Formula; Symmetry; Functional; Result
SnZn₃Ba₂; Pmm2; DFT-PBEsol; volume 28.9 Å^3/atom
Ag₂CuCoSr₄N₂; I4/mmm; DFT-PBEsol; frequency of the lowest Γ-point optical mode (negative values denote imaginary frequencies) 15.26 1/cm
MgSr₅S₆; C2/m; DFT-PBEsol; εs 15.9
SnCdPb₂S₄; R3̄m; DFT-PBEsol; "C33 93.28 GPa; C44 35.62 GPa; Poisson's ratio from the Hill-averaged bulk and shear moduli 0.317; vL (polycrystal) 3.877 km s⁻¹; aggregate shear-wave velocity VS 2.005 km s⁻¹; Debye temperature from elastic constants 233.0 K"